{"formula": "Sn4S3Se", "sg": "Imm2", "case": "-1% uniaxial strain along [100]", "xc": "rev-vdW-DF2", "lattice constant a [angstrom]": 4.091, "b lattice parameter [angstrom]": 8.333, "c-axis lattice parameter [angstrom]": 11.59, "theoretical density [g/cc]": 5.464, "average nearest-neighbour interatomic distance [angstrom]": 2.641, "distance from sulfur to the closest atom in its first coordination shell [angstrom]": 2.607}
{"formula": "ZrAl₂Sn", "sg": "Pmm2", "case": "-1% axial strain in the [100] direction", "xc": "GGA-PBE", "lattice constant a [angstrom]": 3.046, "b lattice parameter [angstrom]": 5.087, "c-axis lattice parameter [angstrom]": 5.193, "theoretical density [g/cc]": 5.446, "first-shell Al bond distance (max.) [angstrom]": 3.109, "average Poisson strain [%]": 0.254}